Computed values

formula & case & functional & Al–Cl separation for the bond created by the reaction [Å] & Mayer bond order of the new Al–Cl bond made by the reaction \\
\hline
the reactant complex of the gas-phase ligand exchange WH(O)Cl3 + AlH3 → WH2(O)Cl2 + AlH2Cl & singlet & ωB97X-D3(BJ) & 3.56 & 0.00 \\